Simulation summary

ZnMgSc2 (space group P4/mmm) by DFT (r2SCAN) -> CIELAB lightness 79, CIELAB a* 2, b* value 2, chroma in the CIE L*a*b* colour space 2
InLiK2P2 (space group Ibam) by r2SCAN+rVV10 -> mean energy of the filled phosphorus 3p states measured from the valence band edge -1.52 eV